Simulation summary

We ran DFT-r2SCAN on ThTe (space group Fm-3m) and found that its density is 9.46 g/cm³, its cohesive energy is 5.27 eV/atom and its states at Fermi level is 0.811 per eV per atom. Experiment gives ThTe (CsCl type, Pm-3m) a density of 10.63 g/cm³ (X-ray density).

We ran DFT-PBEsol on PdAg10Sb (space group C2/m) and found that its density is 10.59 g/cm³ and its states at Fermi level is 0.31 per eV per atom.

We ran DFT-r2SCAN on Sr4PdO6 (space group R-3c) and found that its density is 5.65 g/cm³, its energy above competing phases is -28 meV/atom and its cohesive energy is 5.02 eV/atom.

When Bi2SiO5 (space group Cmc21) is calculated with DFT-r2SCAN, the density is 7.82 g/cm³, the energy above competing phases is 11 meV/atom and the cohesive energy is 4.91 eV/atom.

When Ni2Sb (space group Pnma) is calculated with DFT-r2SCAN, the density is 9.53 g/cm³, the energy above competing phases is 148 meV/atom, the cohesive energy is 3.97 eV/atom and the states at Fermi level is 0.48 per eV per atom.

When Sc2Ir2Al (space group C2/c) is calculated with DFT-r2SCAN, the density is 9.26 g/cm³, the energy above competing phases is 101 meV/atom, the cohesive energy is 6.16 eV/atom and the states at Fermi level is 0.71 per eV per atom.

We ran DFT-r2SCAN on KSb(PO4)2 (space group R-3) and found that its density is 3.47 g/cm³, its energy above competing phases is -22 meV/atom and its cohesive energy is 4.92 eV/atom.

We ran r2SCAN+rVV10 on C11b Zr2Pd and found that its density is 8.07 g/cm³, its energy above competing phases is -39 meV/atom, its cohesive energy is 5.96 eV/atom and its states at Fermi level is 0.60 per eV per atom. Experiment gives Zr2Pd (amorphous) a density of 7.85 g/cm³ (melt-spun metallic glass, nominal composition).

When YHgP3O9 (space group P-6c2) is calculated with DFT-r2SCAN, the density is 3.67 g/cm³, the energy above competing phases is 43 meV/atom and the cohesive energy is 5.37 eV/atom.

When ordered Ba0.5Sr0.5Pd (space group Fm-3m) is calculated with DFT-r2SCAN, the density is 6.66 g/cm³, the energy above competing phases is 99 meV/atom, the cohesive energy is 3.51 eV/atom and the states at Fermi level is 0.13 per eV per atom.

When LaIr5 (space group P6/mmm) is calculated with r2SCAN+rVV10, the density is 17.28 g/cm³, the energy above competing phases is 106 meV/atom, the cohesive energy is 7.31 eV/atom and the states at Fermi level is 1.23 per eV per atom.

We ran DFT-r2SCAN on CsPt4Al4 (space group I4/m) and found that its density is 9.30 g/cm³, its energy above competing phases is 208 meV/atom, its cohesive energy is 4.98 eV/atom and its states at Fermi level is 0.38 per eV per atom.

We ran DFT-PBEsol on Au2Bi (space group Fd-3m) and found that its density is 15.97 g/cm³ and its states at Fermi level is 0.21 per eV per atom. Measurements on Au2Bi (Fd-3m) find a density of 15.891 g/cm³ (maldonite (Cu2Mg type), 298 K, X-ray diffraction).

When FeOCl (space group Pmmn) is calculated with r2SCAN+U+rVV10, the density is 3.62 g/cm³ and the energy above competing phases is 1 meV/atom. In experiments on it, the density is 3.606 g/cm³ (single crystal, X-ray density).

We ran DFT-r2SCAN on Gd2O2(OH)Cl (space group Pm) and found that its density is 6.69 g/cm³, its energy above competing phases is 22 meV/atom and its cohesive energy is 5.90 eV/atom.

We ran DFT-r2SCAN on Be4P6N12Te (space group I-43m) and found that its density is 3.45 g/cm³, its energy above competing phases is 18 meV/atom and its cohesive energy is 4.99 eV/atom.

We ran DFT-r2SCAN on CuAlS2 (space group Pmc21) and found that its density is 3.50 g/cm³, its energy above competing phases is 13 meV/atom and its cohesive energy is 4.31 eV/atom. In experiments on CuAlS2 (chalcopyrite, I-42d), the density is 3.47 g/cm³.

We ran DFT-PBE on YScCu2 (space group Fm-3m) and found that its density is 5.63 g/cm³, its energy above competing phases is 30 meV/atom, its cohesive energy is 4.09 eV/atom and its states at Fermi level is 0.61 per eV per atom.

We ran DFT-r2SCAN on HfTiGa3Sb (space group Cmcm) and found that its density is 8.53 g/cm³, its cohesive energy is 4.16 eV/atom and its states at Fermi level is 0.354 per eV per atom.

When CsPaO3 (space group Fd-3m) is calculated with r2SCAN+rVV10, the density is 6.90 g/cm³, the energy above competing phases is 19 meV/atom and the cohesive energy is 6.58 eV/atom.

We ran DFT-r2SCAN on Mg2Ni2Al (space group I4/mmm) and found that its density is 4.40 g/cm³, its cohesive energy is 3.60 eV/atom and its states at Fermi level is 0.478 per eV per atom.

We ran DFT-r2SCAN on KBBr4 (space group P4/nbm) and found that its density is 3.21 g/cm³, its energy above competing phases is 61 meV/atom and its cohesive energy is 3.07 eV/atom.

We ran DFT-r2SCAN on pyrite-type RhTe2 and found that its density is 8.66 g/cm³, its energy above competing phases is 37 meV/atom, its cohesive energy is 3.76 eV/atom and its states at Fermi level is 0.66 per eV per atom. In the lab, it shows a density of 8.89 g/cm³ (pyrite, polycrystal, X-ray density from lattice parameter).

When Li2Hf(CN2)3 (space group R-3c) is calculated with DFT-r2SCAN, the density is 3.77 g/cm³, the energy above competing phases is -20 meV/atom and the cohesive energy is 5.81 eV/atom.